The (105) surface of FeCu2Al2 [I4/mmm] was studied in r2SCAN meta-GGA, where its vacuum work function equals 4.72 eV.
tetragonal Ca7Al [P4/mmm] was studied in r2SCAN meta-GGA, where its E_form equals -0.05 eV/atom.
Ti7Ta5Pd16 [Pmmm] was studied in r2SCAN meta-GGA, where its cell volume per atom equals 15.7 Å³/atom.
garnet-type Li3Pr3W2O12 was studied in r2SCAN meta-GGA (remark: 4f moments left out), where its net magnetization equals 0.00 μB per atom.
Within r2SCAN+rVV10, a (100)-oriented surface of monoclinic Rb5K2Ag8V5O20 [C2] (against: CdTe) is found to have an ionisation potential from a semi-local functional of 4.64 eV and an electron affinity Eea calculated with a semilocal XC functional of 2.77 eV.
Within r2SCAN+rVV10, orthorhombic RbAlSi [Pnma] (no spin) is found to have a ρ of 2.51 g/cm^3 and a cohesion energy of 3.12 eV/atom.
Within r2SCAN meta-GGA, tetragonal MgCd2ZnS4 [I-42m] is found to have a ρ of 3.98 g/cm^3, an E_hull (compound itself excluded from the hull) of 19 meV/atom and a cohesion energy of 3.18 eV/atom.
Within r2SCAN+rVV10, triclinic MgHg2Cd8RhS12 [P1] is found to have a maximum atomic magnetic moment μ_max of 1.64 μB, a magnetization of 0.00 T and an energy of the lowest non-ferromagnetic order relative to the ferromagnetic state of -10 meV per magnetic atom.
Within r2SCAN meta-GGA, orthorhombic magnesium selenide [Cmc21] is found to have a net magnetization of 0.00 μB per atom.
Within HSEsol, rock-salt lead selenide [Fm-3m] is found to have an E_form of -0.60 eV/atom. As measured, it has a formation enthalpy of -102.9 kJ/mol (298 K).
Within r2SCAN+U, Y5W6O26 [P-1] is found to have a bulk modulus B0 of 75 GPa.
A (101)-oriented surface of orthorhombic W2Mo2C3 [Pmn21] was studied in r2SCAN meta-GGA, where its specific surface energy equals 3.02 J/m^2.
monoclinic InSb3O6(PO4)2 [C2/m] was studied in a fit to the RPA's screening (on r2SCAN's bands), where its range-separation parameter equals 1.23 Å⁻¹.
Within HSE06 hybrid DFT, As2O5 [P21/c] is found to have a calculated direct band gap of 3.36 eV and a bandgap calculated with spin–orbit coupling (SOC) of 3.30 eV.
triclinic Ac2Si2S7 [P-1] was studied in HSE06 hybrid DFT, where its calculated E_gap equals 3.42 eV.
orthorhombic Fe7Co11 [Cmmm] was studied in r2SCAN meta-GGA, where its bulk modulus B0 equals 200 GPa.
trigonal PbMgTeO6 [P321] was studied in r2SCAN meta-GGA, where its calculated E_gap equals 1.63 eV.
Within r2SCAN meta-GGA, Pt4Ag3Au5 [P-62m] is found to have a bulk modulus B0 of 174 GPa.
Within r2SCAN meta-GGA, monoclinic TiNb2MoC4 [P21/m] is found to have an E_form of -0.56 eV/atom.
The (001) surface of V24Si24SbAs22Te [P4mm] (slab: large) was studied in r2SCAN meta-GGA, where its r²SCAN ΔE_ads(H) equals -0.18 eV, its adsorption energy of OH calculated with the r²SCAN functional equals 0.06 eV and its r2SCAN adsorption energy of H relative to that of OH equals -0.24 eV.
Within r2SCAN+rVV10, triclinic Mn4Fe(OH)10F9·2H2O [P1] is found to have a cell volume per atom of 9.7 Å³/atom.
Within r2SCAN+rVV10, hexagonal NaSr2YCu2Zn2 [P-6m2] is found to have a cell volume per atom of 28.5 Å³/atom.
orthorhombic ZrTiSi4 [Amm2] was studied in r2SCAN meta-GGA, where its E_form equals -0.59 eV/atom.
A (133)-oriented surface of monoclinic RbLa4InTe4 [C2/m] was studied in r2SCAN+rVV10, where its specific surface energy equals 0.54 J/m^2.
A (211)-oriented surface of orthorhombic Na2Ni3Ge5 [Ibam] (no spin) was studied in r2SCAN+rVV10, where its vacuum work function equals 3.95 eV.
Within r2SCAN meta-GGA, tetragonal Sr3Ir8Ge7Si [P4mm] is found to have a cell volume per atom of 19.4 Å³/atom.
Within DD-RSH-CAM with spin-orbit coupling, rhombohedral Na2Ba5Mg3H18 [R-3] is found to have a calculated E_gap of 4.13 eV.
Within r2SCAN meta-GGA, a (001)-oriented surface of monoclinic Sc2Zr3CoNi4Sn5 [C2] is found to have a specific surface energy of 1.76 J/m^2.
Within the study of doping limits (r2SCAN+rVV10, against HSE06's band edges), WMo2Te6 [Cmcm] is found to have a p-type doping limit above the VBM of -0.95 eV and an upper limit of the Fermi level under n-type doping, measured down from the CBM of -0.65 eV.
Within r2SCAN+rVV10, tetragonal CdZn2BeTe4 [P-42m] is found to have a modulus of elasticity in shear of 24 GPa and an elastic modulus (E) of 61 GPa.
tetragonal Ba2Ta4Nb3O8S2 [I4/mmm] was studied in r2SCAN meta-GGA, where its ρ equals 8.37 g/cm^3, its E_hull (compound itself excluded from the hull) equals 24 meV/atom, its cohesion energy equals 6.80 eV/atom and its density of states at the Fermi level equals 0.15 per eV per atom.
A (10-17)-oriented surface of rhombohedral HfTi4N5 [R-3m] was studied in r2SCAN meta-GGA, where its specific surface energy equals 1.76 J/m^2.